Computed values

We ran r2SCAN+rVV10 on orthorhombic Ca3Bi2O (150) in Cmcm, No. 63 and found that its surface energy per unit area is 0.63 J/m^2.
When cubic In4Sb3As (331) in P-43m, No. 215 is calculated with r2SCAN+rVV10, the surface energy per unit area is 0.67 J/m^2.
We ran r2SCAN meta-GGA on the (151) surface of Nd2Pt8Si in Amm2 and found that its surface energy per unit area is 1.59 J/m^2.
When the (103) surface of La3Ta2N6 in I4/mmm is calculated with r2SCAN meta-GGA, the surface energy per unit area is 1.49 J/m^2.